DFT results

NiBaSi (Pnma), compare: structure
functional: DFT-LDA
volume V calculated within the local density approximation (LDA): 22.77 Å³/atom
LDA-calculated formation enthalpy ΔHf at 0 K: -0.529 eV per atom

Hf11GaN12 (P-6m2), compare: mixture
functional: DFT-LDA
volume V calculated within the local density approximation (LDA): 11.51 Å³/atom
LDA-calculated formation enthalpy ΔHf at 0 K: -1.952 eV per atom

Au2Ac3Si2 (Immm), compare: mixture
functional: DFT-LDA
volume V calculated within the local density approximation (LDA): 26.27 Å³/atom
LDA-calculated formation enthalpy ΔHf at 0 K: -0.731 eV per atom

Si2CN4 (Aea2), compare: mixture
functional: DFT-LDA
volume V calculated within the local density approximation (LDA): 13.08 Å³/atom
LDA-calculated formation enthalpy ΔHf at 0 K: -0.903 eV per atom